DFT results

CoAl2O4(110)/YScO3(001) stack | r2SCAN+rVV10 | work of separation 2.73 J m⁻² | minimum interfacial distance 1.77 angstrom | interface dipole 1.73 eV
Pnnm OsP2(010) on P3121 BeF2(10-10) | r2SCAN+rVV10 | work of separation 0.940 J m⁻² | minimum interfacial distance 2.21 angstrom | interface dipole -1.26 eV